Calculated properties

formula, symmetry, case, functional, remark, ΔEf [eV]
PtV₁₅, Pm-3m, "neutral hydrogen in an interstitial position (Hᵢ), 32-atom cell, V-rich", r2SCAN+SOC, -, -0.37
In2Al4N3P3, P1, "neutral Al vacancy (site 1 of 4), 24-atom cell, from the pure elements", DFT-LDA, doubtful: it includes the strain energy of another functional's geometry, 1.33
AlAg, I4mm, "neutral vacancy on the silver sublattice (V_{Ag}) (site 2 of 4), 24-atom cell, Al-rich", r2SCAN+D3(BJ), -, 0.82
Zr₄GeP₂, P2₁/m, "neutral hydrogen in an interstitial position (Hᵢ), 28-atom cell, from the pure elements", DFT (PBEsol), -, -0.95
HgK₂Cs₂As₂, R-3m, "neutral vacancy on the mercury sublattice (V_{Hg}), 28-atom cell, from the pure elements", r2SCAN meta-GGA, -, 1.75
Ga₃In₅P₄As₄, R3m, "neutral vacancy on the phosphorus sublattice (V_{P}) (site 1 of 4), 48-atom cell, from the pure elements", r2SCAN meta-GGA, -, 2.90
SnGeSSe₃, C2/m, "neutral selenium-on-tin antisite (Se_{Sn}), 24-atom cell, from the pure elements", PET-MAD-S 1.6+D3(BJ) (machine-learned potential), -, 2.13
Ga₈P₃As₄Sb, Pm, "neutral vacancy on the gallium sublattice (V_{Ga}) (site 3 of 8), 32-atom cell, from the pure elements", PBEsol+D3(BJ), doubtful: it includes the strain energy of another functional's geometry, 2.80